First-principles data

Crystal, Symmetry, Method, Theoretical Eg (direct) [eV]
SrScHO2, No. 123, r²SCAN, 3.31
Mg2P2Se6, No. 162, HSE06, 2.78
Tl2Pb5F12, I4/mmm, r²SCAN+rVV10, 3.69
T2-MgAl2C2, -, HSE06, 3.83